r2SCAN run on 2H-silver nickelate (space group P6₃/mmc), (101̄0)-oriented surface, outermost layer AgO₂, subsurface 2 Ni finished: site-projected magnetic moment of the outermost Ni atoms = 0.87 μ_B
r²SCAN+U run on BiMnVO5 (space group P-1), (113) surface, ending in Bi0.5O (out of BiMnVO5) over half a plane of BiMnVO5, Bi0.5MnVO4 (out of BiMnVO5) and BiMnVO5 finished: site-projected magnetic moment of the outermost Mn atoms = 4.12 μ_B
r2SCAN run on CaCrP₂O₈ (space group C2/m), (112̄)-oriented surface, outermost layer O, subsurface O finished: site-projected magnetic moment of the outermost Cr atoms = 1.65 μ_B
r2SCAN run on Fe₂ErSi₂ (space group I4/mmm), (001)-oriented surface, outermost layer a half-occupied layer of Er, subsurface Si (remark: 4f moments left out) finished: site-projected magnetic moment of the outermost Fe atoms = 2.51 μ_B
r2SCAN run on Cr₂P₅O₁₆ (space group P2/c), (100)-oriented surface, outermost layer a half-occupied layer of O, subsurface a half-occupied layer of O and O finished: site-projected magnetic moment of the outermost Cr atoms = 2.22 μ_B
r²SCAN+U run on V₂MgO₅ (space group Cmcm), (001)-oriented surface, outermost layer O, subsurface V finished: site-projected magnetic moment of the outermost V atoms = 0.65 μ_B
r2SCAN run on Co2HfGa (space group Fm-3m), (100) surface, ending in half a plane of Co over HfGa finished: site-projected magnetic moment of the outermost Co atoms = 1.58 μ_B
r2SCAN run on CuCaF₄ (space group I4/mcm), (100)-oriented surface, outermost layer 2 F, subsurface CaCu finished: site-projected magnetic moment of the outermost Cu atoms = 0.75 μ_B
r2SCAN run on Ir₂NiF₉ (space group P321), (0001)-oriented surface, outermost layer a half-occupied layer of F, subsurface Ir, 3 F and Ni finished: site-projected magnetic moment of the outermost Ni atoms = 1.67 μ_B
r2SCAN run on GdSO₅H (space group P2₁/c), (101̄)-oriented surface, outermost layer O (out of O₄H₂), subsurface O (out of GdO), S, O, Gd (out of GdO), O, O₃H₂ (out of O₄H₂) and O finished: site-projected magnetic moment of the outermost Gd atoms = 6.84 μ_B
r²SCAN+rVV10 run on BaSr2O (space group Fd-3m), (111) surface, ending in half a plane of Sr over Ba finished: site-projected magnetic moment of the outermost Ba atoms = 0.29 μ_B
r2SCAN run on BaNpO₂(PO₄)·H₂O (space group P2₁/c), (110)-oriented surface, outermost layer OH (out of BaO₂PH), subsurface H, H (out of NpO₃H), O, OH (out of O₂H), O (out of BaO), BaO (out of BaO₃H), NpO₃ (out of NpO₃H), Np, P, BaOP (out of BaO₂PH) and O finished: site-projected magnetic moment of the outermost Np atoms = 1.55 μ_B